[Ru(NH3)(H2O)5]3+ (solvent: water), six-coordinate octahedral, total spin 1/2 | ωB97M-V/SMD//B3LYP-D4 with no outer waters | Ru–N(NH₃) WBI 0.50 | lowest Ru–H2O bond order (Wiberg) 0.28 | highest Wiberg bond index (WBI) between Ru and a coordinated water molecule 0.41